Calculated properties

Q: What does rev-vdW-DF2 give for the reaction Rh(EtCp)(chd)* → Rh(chd)* + (EtCp)* on Rh(211) precovered with 1.1 (EtCp) per nm² (1.78 nm² cell, chd: 1,3-cyclohexadiene) (remark: DFT didn't follow the whole path)?
A: The breaking Rh-C bond distance at the TS is 2.31 Å, the abs(ν_imag) at the TS, rigid slab is 41 1/cm and the q_Bader(ads) at the TS is -0.30 e.

Q: What does rev-vdW-DF2 give for the elementary step Rh(CH2CHCH2)(CO)2* → Rh(CO)2* + CH2CHCH2* on RhAl(110) (Al/Rh termination) precovered with 4.0 C2H5 per nm² (1.01 nm² cell) (remark: DFT didn't follow the whole path)?
A: The breaking Rh-C bond distance at the TS is 2.86 Å, the abs(ν_imag) at the TS, rigid slab is 71 1/cm, the q_Bader(ads) at the TS is -1.34 e and the ΔZPE‡ (forward) is -0.07 eV.